First-principles data

Within DFT (PBEsol), Pd2Au3In3 (P-62m, No. 189) is found to have an E_form of -0.34 eV/atom. Mg2Zn5Te7 (R3m, No. 160) was studied in DFT (PBEsol), where its E_form equals -0.50 eV/atom. Within r2SCAN+rVV10, LaHgPO (P4/nmm, No. 129) (remark: doubtful: it includes the strain energy of another functional's geometry) is found to have an E_form of -1.84 eV/atom. Within PET-OMAD-S (machine-learned potential), Na2Sb2STe2Se (P1) is found to have an E_form of -0.51 eV/atom. Sr2LaNbO6 (R-3) was studied in DFT (PBEsol), where its E_form equals -3.08 eV/atom. Within vdW-DF3-opt2, CaIn4Sb2 (C2/m, No. 12) is found to have an E_form of -0.23 eV/atom. Within LAK, CaZrGeO5 (C2/c, No. 15) (remark: doubtful: it includes the strain energy of another functional's geometry) is found to have an E_form of -3.03 eV/atom. Au2ZnSiO4 (I-4, No. 82) was studied in SevenNet-l3i5 (machine-learned potential), where its E_form equals -1.12 eV/atom. Within PET-OMat-S+D3(BJ) (machine-learned potential), ordered In0.5Ga0.5P (Cm, No. 8) is found to have an E_form of -0.27 eV/atom. Within r2SCAN meta-GGA, LiYSTe (P3m1, No. 156) is found to have an E_form of -1.83 eV/atom. ordered In0.2Al0.8P0.6As0.4 (I-4m2, No. 119) was studied in DFT-LDA, where its E_form equals -0.50 eV/atom. Zr2Ti3VC6 (P4/mmm, No. 123) was studied in DFT (PBEsol), where its E_form equals -0.76 eV/atom. Within MS1, Cu2In2SSe3 (C2) is found to have an E_form of -0.42 eV/atom. Within optB88-vdW, Ca3SeC3 (P-6m2) is found to have an E_form of -0.76 eV/atom. LaCuRhGe2 (I-4m2, No. 119) was studied in DFT (PBEsol), where its E_form equals -0.69 eV/atom. Within r2SCAN+SOC, Sc6InN7 (I4/mmm, No. 139) is found to have an E_form of -1.86 eV/atom.